Calculated properties

1. L12 AgAu3 (No. 221): r²SCAN lattice parameter a 4.117 angstrom, crystal density 16.62 g cm⁻³, ⟨dNN⟩ 2.911 angstrom, shortest interatomic distance d_min 2.911 angstrom
2. ordered Sn0.5Ge0.5 (No. 156), (0001) biaxial strain, ε∥ = +1%: PBEsol lattice parameter a 4.346 angstrom, lattice constant c 14.19 angstrom
3. ordered In0.6Ga0.4P0.6Sb0.4 (No. 8): PBE lattice parameter a 7.398 angstrom, cell length b 4.292 angstrom, lattice constant c 17.75 angstrom, crystal density 4.878 g cm⁻³, ⟨dNN⟩ 2.558 angstrom, mean bond length at the Sb site for 4-fold coordination 2.729 angstrom
4. Ni3S4 (No. 141): r²SCAN lattice parameter a 6.641 angstrom, lattice constant c 9.390 angstrom
5. MoNbSe8W2 (No. 25), antimony on the selenium site (Sb_Se) (next to 2 Nb and 1 W), 12.5% Sb doping: r2SCAN+D3(BJ) lattice parameter a 3.274 angstrom, cell length b 13.49 angstrom, lattice constant c 5.815 angstrom, mean dopant-site bond length (CN = 3) 2.884 angstrom, atomic volume change ΔΩ/Ω0 2.739 %
6. ordered Mg0.5Zn0.5O (No. 166), chlorine on the oxygen site (Cl_O), -3% (0001) biaxial strain ({111} of the parent cubic lattice), 1 out of 14 replaced: PBEsol lattice parameter a 2.917 angstrom, lattice constant c 15.52 angstrom, mean dopant-site bond length (CN = 6) 2.354 angstrom, atomic volume change ΔΩ/Ω0 4.151 %
7. O3Te (No. 62): PBE lattice parameter a 5.251 angstrom, cell length b 7.339 angstrom, lattice constant c 5.085 angstrom, crystal density 5.952 g cm⁻³, ⟨dNN⟩ 1.933 angstrom, shortest interatomic distance d_min 1.930 angstrom [observed: O3Te (α): density = 5.07 g/cm³]
8. Co3MgO4 (No. 12): PBEsol (remark: not the ground state) lattice parameter a 9.773 angstrom, cell length b 2.892 angstrom, lattice constant c 5.316 angstrom, crystal density 6.010 g cm⁻³, ⟨dNN⟩ 2.036 angstrom, conventional-cell β 102.9 degrees
9. GaIn2 (No. 69): PBEsol lattice parameter a 4.461 angstrom, cell length b 4.767 angstrom, lattice constant c 12.98 angstrom, crystal density 7.202 g cm⁻³, ⟨dNN⟩ 3.024 angstrom, shortest interatomic distance d_min 3.024 angstrom
10. NiSi, (001) film, about 8 Å thick: PBE lattice parameter a 3.351 angstrom, cell length b 5.190 angstrom, ⟨dNN⟩ 2.283 angstrom, thickness excluding van der Waals radii 7.138 angstrom
11. ordered Na0.5Li0.5ScTe2 (No. 123), bromine on the tellurium site (Br_Te) (next to 2 Na and 4 Sc), 6.25% Br doping: PBE lattice parameter a 6.043 angstrom, lattice constant c 5.819 angstrom, mean dopant-site bond length (CN = 6) 3.035 angstrom, atomic volume change ΔΩ/Ω0 -0.257 %
12. ordered CuIn0.5Ga0.5Te2 (No. 82), lead on the gallium site (Pb_Ga), sublattice concentration 1/4: r²SCAN lattice parameter a 6.179 angstrom, lattice constant c 12.39 angstrom, mean dopant-site bond length (CN = 4) 2.987 angstrom, atomic volume change ΔΩ/Ω0 2.570 %